We ran DD-PBE0 on HSE06 geometries on Ta on Hf's site next to interstitial H in HfO2 [Pca21] (charge -3, spin 1/2, about C1 symmetry, nucleus: Ta with 1 H at 1.79 Å and 6 O at 2.11 to 2.35 Å, part of the defect and with the most spin) (remark: the electron may be partly the host's own) and found that its Voronoi spin population of the atom is 0.645 electrons.
We ran DD-PBE0 on HSE06 geometries on a substitutional Mo impurity at the Si site (Mo<sub>Si</sub>) in 3C-silicon carbide [F-43m, #216] (3C polytype, charge +1, spin 1/2, about D2d symmetry, nucleus: Si with 4 C at 1.88 to 1.89 Å, 5.34 Å from the atom with the most spin, mean of 8 alike) and found that its Voronoi spin population of the atom is 0.000 electrons.